Calculated properties

According to DFT (r2SCAN), LiTiIn2 in Cmmm has a magnetic moment of 0.00 μB per atom.

At the DFT (r2SCAN) level, Cu2Si3P5 in Cm shows a magnetic moment of 0.00 μB per atom.